MACE-MPA-0 (machine-learned potential) run on Ti3Cu2Ag (space group Pmmn) (remark: without LO-TO splitting) finished: highest phonon wavenumber at q = 0 (without LO–TO splitting) = 291 cm⁻¹
PBEsol run on cubic Ca2 H6 Os1 (space group Fm-3m, #225) (remark: without LO-TO splitting) finished: highest phonon wavenumber at q = 0 (without LO–TO splitting) = 1940 cm⁻¹
PET-MAD-S 1.6 (machine-learned potential) run on orthorhombic As1 Cu3 P1 (space group Pmm2, #25) (remark: without LO-TO splitting) finished: highest phonon wavenumber at q = 0 (without LO–TO splitting) = 364 cm⁻¹
PBEsol run on tetragonal Ag2 Al1 Ga1 Se4 (space group I-4, #82) (remark: without LO-TO splitting) finished: highest phonon wavenumber at q = 0 (without LO–TO splitting) = 353 cm⁻¹
PBE run on cubic LaH3, +1% uniaxial deformation along [110], cell otherwise fixed (remark: without LO-TO splitting) finished: highest phonon wavenumber at q = 0 (without LO–TO splitting) = 939 cm⁻¹
PET-MAD-S 1.6+D3(BJ) (machine-learned potential) run on trigonal H12 Pt1 Rb4 Ti1 (space group P-3m1, #164) (remark: without LO-TO splitting) finished: highest phonon wavenumber at q = 0 (without LO–TO splitting) = 2164 cm⁻¹
MACE-MPA-0 (machine-learned potential) run on tetragonal Mg2 Ni1 (space group I4/mcm, #140) (remark: without LO-TO splitting) finished: highest phonon wavenumber at q = 0 (without LO–TO splitting) = 265 cm⁻¹
PBE run on SrCaNb2O6 (space group P4/mmm) (remark: without LO-TO splitting) finished: highest phonon wavenumber at q = 0 (without LO–TO splitting) = 646 cm⁻¹